1. H-terminated Si(110), reaction SiCl2(g) + H* → SiHCl2* (insertion in a surface bond) at a surface Si atom, surface cell area 1.25 nm²: transition-state theory on HSE06-D3(BJ)//r²SCAN+rVV10 (remark: not checked against measurements) base-10 logarithm of the rate constant (s⁻¹) at 800 °C, with the adsorbed state as the initial state 9.5, base-10 logarithm of the rate constant (s⁻¹) at 1000 °C, with the adsorbed state as the initial state 9.9
2. α-cristobalite SiO2(101) with 4.9 single silanols per nm², reaction O-AlEt2* → O-AlHEt* + CH2=CH2 (β-hydride elimination; following O-H* + AlEt3 → O-AlEt2* + C2H6; the grafted Al is bonded to one O and one OH of the surface), 1.63 nm² cell: transition-state theory on rev-vdW-DF2//r²SCAN+rVV10 (remark: not checked against measurements) log k (base 10, s⁻¹), 100 °C -10.3, log k (base 10, s⁻¹), 200 °C -5.4, log k (base 10, s⁻¹), 300 °C -2.1, log k (base 10, s⁻¹), 400 °C 0.2
3. otherwise hydrogen-covered Si0.5Ge0.5(001)-(2×1) surface, epitaxially strained to the Si lattice parameter (−2.0%), reaction Cl* + H* → HCl(g) (recombinative desorption) at the two atoms of one dimer (Ge-Cl and Ge-H), surface cell area 2.36 nm²: transition-state theory on RPBE//r²SCAN+rVV10 (remark: r2SCAN+rVV10 missed its lab check on barriers; one random arrangement of the alloy; the products lie above the transition state) log k (base 10, s⁻¹), 400 °C 1.9, log k (base 10, s⁻¹), 600 °C 4.5, log k (base 10, s⁻¹), 800 °C 6.1, log k (base 10, s⁻¹), 1000 °C 7.3
4. Ge(100)-(2×1):Cl with one Cl on each dimer atom, etch step (*Ge)GeCl3 + *Ge-Cl → *Ge-*Ge + GeCl4(g), where the two that stay were already bonded before the step (GeCl4 leaving, with a neighbour's Cl; once the site has reacted with 2 HCl), surface unit cell of 1.28 nm²: transition-state theory on RPBE//r²SCAN+rVV10 (remark: r2SCAN+rVV10 missed its lab check on barriers; includes the strain of a crowded layer) base-10 logarithm of the rate constant over the barrier, in s⁻¹, at 25 °C 7.2, base-10 logarithm of the rate constant over the barrier, in s⁻¹, at 250 °C 9.9, base-10 logarithm of the rate constant over the barrier, in s⁻¹, at 600 °C 11.4
5. monoclinic HfO2(001) with a bridging hydroxyl coverage of 7.6 OH/nm², reaction O-H* + O-HfCl3* → (O)2HfCl2* + HCl (later ligand exchange; following O-H* + HfCl4 → O-HfCl3* + HCl; the grafted Hf is bonded to two O and one OH of the surface; one surface proton has also moved), surface cell area 1.06 nm²: transition-state theory on r²SCAN+rVV10 (remark: this method missed its lab check on barriers; may be largely strain; the products lie above the transition state; the saddle may be that of another motion) log k (base 10, s⁻¹), 100 °C -5.8, log k (base 10, s⁻¹), 200 °C -1.6, log k (base 10, s⁻¹), 300 °C 1.1, log k (base 10, s⁻¹), 400 °C 3.0
6. otherwise H-covered GaN(0001)-2×2 with N adatoms, reaction SiH3* + H* → SiH4(g) (recombinative desorption) at an adatom and the nearest rest atom (N-SiH3 and Ga-H), 1.05 nm² cell: transition-state theory on RPBE//r²SCAN+rVV10 (remark: r2SCAN+rVV10 missed its lab check on barriers; the products lie above the transition state) log k (base 10, s⁻¹), 700 °C -1.5, log k (base 10, s⁻¹), 900 °C 1.0, log k (base 10, s⁻¹), 1100 °C 2.7
7. β-Si3N4(0001) with 6.0 surface NH2 and 6.0 surface NH species per square nanometre, reaction N-H* + SiH3(NiPr2) → N-SiH3* + HNiPr2 (first ligand exchange), surface cell area 1.50 nm²: transition-state theory on HSE06-D3(BJ)//r²SCAN+rVV10 (remark: r2SCAN+rVV10 missed its lab check on barriers) base-10 logarithm of the rate constant (s⁻¹) at 100 °C, with the adsorbed state as the initial state -4.9, base-10 logarithm of the rate constant (s⁻¹) at 200 °C, with the adsorbed state as the initial state -1.3, base-10 logarithm of the rate constant (s⁻¹) at 300 °C, with the adsorbed state as the initial state 1.0, base-10 logarithm of the rate constant (s⁻¹) at 400 °C, with the adsorbed state as the initial state 2.6
8. clean strained-Si (001) surface (2×1, +1.5% in-plane strain), reaction Ga (second layer) + Si (top layer) → Ga (top layer) + Si (second layer) (direct exchange between the top two layers; the two bonded atoms swap places directly, with no adatom or vacancy to help), surface cell area 2.44 nm²: transition-state theory on r²SCAN+rVV10 (remark: not checked against measurements; a bare dimer is flat rather than buckled in some state; on this stretched face a flat dimer may be lower) log k (base 10, s⁻¹), 400 °C 2.1, log k (base 10, s⁻¹), 600 °C 4.7, log k (base 10, s⁻¹), 800 °C 6.3, log k (base 10, s⁻¹), 1000 °C 7.5